Calculated properties

## SiO2(101) surface (α-cristobalite) bearing 4.9 OH/nm² as single silanols, reaction O-SiMe3* + MoO2Cl2 → O-MoO2Cl* + SiMe3Cl (inhibitor's displacement; following O-H* + SiMe3(NMe2) → O-SiMe3* + HNMe2; the grafted Si is bonded to one O of the surface), 1.63 nm² cell
transition-state theory on r2SCAN+rVV10 results
remark: not checked against measurements
log10 of the rate constant of crossing the barrier in s⁻¹ (from the adsorbed state, 300 °C): -6.6
log10 of the rate constant of crossing the barrier in s⁻¹ (from the adsorbed state, 400 °C): -4.0

## H-covered Si(111) with one adatom bound to each topmost Si, etch step (*Si)GeH2(OH) → *SiH + GeH(OH)(g) (GeH(OH) leaving), 1.15 nm² cell
transition-state theory on HSE06-D3(BJ)//r2SCAN+rVV10 with a ωB97M-V cluster correction results
remark: r2SCAN+rVV10 missed its lab check on barriers
log10 of the rate constant of crossing the barrier in s⁻¹ (25 °C): -13.6
log10 of the rate constant of crossing the barrier in s⁻¹ (250 °C): -2.2
log10 of the rate constant of crossing the barrier in s⁻¹ (600 °C): 3.9